Calculated properties

According to HSE06, ZrAu2Zn (P4/mmm, tetragonal) has a N(E) within ~0.2 eV of E_F of 0.476 states/eV per atom and an average v_F of 7.316 10⁵ m/s.
At the LDA level, RuCu (I41/amd) shows a N(E) within ~0.2 eV of E_F of 1.015 states/eV per atom and an average v_F of 3.220 10⁵ m/s.
According to vdW-DF-cx, ScZr2Al (P4/mmm, tetragonal) has a N(E) within ~0.2 eV of E_F of 0.989 states/eV per atom.
According to PBEsol+SOC, Hf3Mg2 (R-3m, rhombohedral) has a N(E) within ~0.2 eV of E_F of 1.275 states/eV per atom.
According to LDA, D022 HfAl3 has a N(E) within ~0.2 eV of E_F of 0.325 states/eV per atom and an average v_F of 6.343 10⁵ m/s.
According to TM, Y2RuPtZn (Imm2, orthorhombic) has a N(E) within ~0.2 eV of E_F of 0.527 states/eV per atom.
According to optB88-vdW, MgScV2N (P4/mmm, tetragonal) has a N(E) within ~0.2 eV of E_F of 0.839 states/eV per atom.
At the r²SCAN level, BaLa (P-6m2, hexagonal) (in the BaSr lattice) shows a N(E) within ~0.2 eV of E_F of 2.401 states/eV per atom, an average v_F of 1.711 10⁵ m/s, an unscreened plasma energy averaged over polarisation directions of 1.958 eV, an in-plane Drude plasma frequency of 1.733 eV, a direction-averaged ρλ of 26.34 10⁻¹⁶ Ω m² and an ab-plane ρ × λ of 37.83 10⁻¹⁶ Ω m².
At the HISS+SOC level, BaN2 (C2/c, monoclinic) shows a N(E) within ~0.2 eV of E_F of 0.357 states/eV per atom.
At the MS2 level, Ti4AuInC2 (P-6m2, hexagonal) (remark: doubtful: the average over energy may be far from the value at the Fermi level itself, and can even change the other way) shows a N(E) within ~0.2 eV of E_F of 0.656 states/eV per atom.
According to HSE06, Zr4O (Pm-3m, cubic) has a N(E) within ~0.2 eV of E_F of 0.564 states/eV per atom.
According to rev-vdW-DF2, SrAg2GaAl (Imm2, orthorhombic) (in the SrAg2GaSn lattice) has a N(E) within ~0.2 eV of E_F of 0.530 states/eV per atom.
At the vdW-DF2 level, BaCu2As2 (P4/mmm, tetragonal) shows a N(E) within ~0.2 eV of E_F of 0.464 states/eV per atom.
At the GGA-PBEsol level, HfZrCoNi (Amm2, orthorhombic) shows a N(E) within ~0.2 eV of E_F of 0.790 states/eV per atom and an average v_F of 3.054 10⁵ m/s.
According to BEEF-vdW, Sc2HfCu (P4/mmm, tetragonal) has a N(E) within ~0.2 eV of E_F of 1.109 states/eV per atom, an average v_F of 2.565 10⁵ m/s, a Voigt–Reuss–Hill shear modulus of 40.20 GPa, an aggregate Young's modulus Y (VRH) of 103.0 GPa, an elastic modulus C11 of 141.4 GPa and an elastic modulus C12 of 38.74 GPa.
According to r²SCAN+SOC, TiWInC (P-6m2, hexagonal) has a N(E) within ~0.2 eV of E_F of 0.468 states/eV per atom.
At the GGA-PBEsol level, Ta2Mn2Ir3Rh (Fmmm, orthorhombic) (remark: doubtful: it relaxed to a cell whose proportions differ from the given one's by over 8%) shows a N(E) within ~0.2 eV of E_F of 0.732 states/eV per atom, a spin polarisation in the vicinity of the Fermi level of -37.08 % and a highest spin moment of any atom of 2.140 μB.
According to optB86b-vdW, HfZrN (Cmmm) has a N(E) within ~0.2 eV of E_F of 0.465 states/eV per atom.
At the LAK level, ScHfCu2 (I4/mmm) shows a N(E) within ~0.2 eV of E_F of 0.744 states/eV per atom and an average v_F of 3.806 10⁵ m/s.
According to HSE06, HfZrO (P3m1) (+2.4% shear strain between [0001] and [1-100]) has a N(E) within ~0.2 eV of E_F of 0.211 states/eV per atom and an average v_F of 7.136 10⁵ m/s.
According to LDA, NiSi2 (Fm-3m) has a N(E) within ~0.2 eV of E_F of 0.295 states/eV per atom and an average v_F of 6.786 10⁵ m/s.
According to HSE12s+SOC, Zr2Se (P4/nmm) has a N(E) within ~0.2 eV of E_F of 0.396 states/eV per atom.
According to LDA, Ta4MoPd (P4/mmm, tetragonal) has a N(E) within ~0.2 eV of E_F of 0.925 states/eV per atom.
At the WC level, La3Sn (I4/mmm) shows a N(E) within ~0.2 eV of E_F of 1.264 states/eV per atom and an average v_F of 3.746 10⁵ m/s.
According to r²SCAN, ScPtAg (I4mm, tetragonal) has a N(E) within ~0.2 eV of E_F of 0.483 states/eV per atom, an average v_F of 4.828 10⁵ m/s, an unscreened plasma energy averaged over polarisation directions of 4.471 eV, an in-plane Drude plasma frequency of 4.211 eV, a bare c-axis plasma frequency ω_p,c of 4.949 eV and a direction-averaged ρλ of 13.55 10⁻¹⁶ Ω m².
According to HSE06, BaRuNiAs2 (I-4m2, tetragonal) has a N(E) within ~0.2 eV of E_F of 0.458 states/eV per atom, a Voigt–Reuss–Hill shear modulus of 50.02 GPa, an aggregate Young's modulus Y (VRH) of 125.6 GPa, an elastic modulus C11 of 165.6 GPa, an elastic modulus C12 of 57.43 GPa and an elastic modulus C13 of 56.73 GPa.
At the PBEsol+SOC level, In2NAs (R3m) (on the lattice of In2NP) shows a N(E) within ~0.2 eV of E_F of 0.158 states/eV per atom and an average v_F of 3.590 10⁵ m/s.
At the r²SCAN level, Mg4IrPdIn2 (P-6m2, hexagonal) shows a N(E) within ~0.2 eV of E_F of 0.486 states/eV per atom.
At the GGA-PBEsol level, W2RuPt (Cmmm, orthorhombic) shows a N(E) within ~0.2 eV of E_F of 0.569 states/eV per atom, an average v_F of 5.428 10⁵ m/s, a Voigt–Reuss–Hill shear modulus of 169.2 GPa, an aggregate Young's modulus Y (VRH) of 433.7 GPa, an unscreened plasma energy averaged over polarisation directions of 6.589 eV and a direction-averaged ρλ of 8.450 10⁻¹⁶ Ω m².
At the revTPSS level, ScNi4Cu (F-43m, cubic) shows a N(E) within ~0.2 eV of E_F of 1.038 states/eV per atom.
According to GGA-PBEsol, L12 TiRh3 (uniaxially strained by +3% along [001], zero transverse strain) has a N(E) within ~0.2 eV of E_F of 0.963 states/eV per atom, an average v_F of 3.931 10⁵ m/s, an energy relative to the unstrained structure of 14.26 meV/atom and a σ (uniaxial, tension positive) of 10.67 GPa.
At the optPBE-vdW level, NbVAu2 (P4/mmm, tetragonal) ((110) plane strained biaxially by +1.5%, remaining dimensions unchanged) shows a N(E) within ~0.2 eV of E_F of 1.238 states/eV per atom and an average v_F of 3.205 10⁵ m/s.